First-principles data

[r²SCAN ΔSCF] low-density a-InGaZnO4 (ρ = 5.53 g/cm³), O atom (neighbours Ga at 1.83 Å (which has 4 O), In at 2.14 Å (6 O), Zn at 2.15 Å (4 O), In at 2.59 Å (5 O)), quenched sample no. 7, free of defects (remark: not checked against measurements; a learned potential made the glass): O 1s chemical shift in binding energy, referenced to the average of all O sites in the defect-free film = 0.13 eV